{"compound": "MgAg2GeTe4", "space_group": "I-4", "system": "-2.4% biaxial strain in the (001) plane", "method": "GGA-PBEsol", "relative change in the (001) interplanar spacing [%]": 3.290}
{"compound": "MnMgSe2", "space_group": "Cm", "method": "PET-OMat-S+D3(BJ) (machine-learned potential)", "E_f [eV/atom]": -0.81}
{"compound": "SnGeTe2", "space_group": "Pmn2_1", "method": "rVV10", "lowest ω_opt(Γ) (< 0 if imaginary) [cm-1]": 15.14}
{"compound": "Mo3CrN2", "space_group": "C2/m", "method": "GGA-PBE", "density of states within about 0.4 eV of the Fermi energy [states/eV per atom]": 0.690}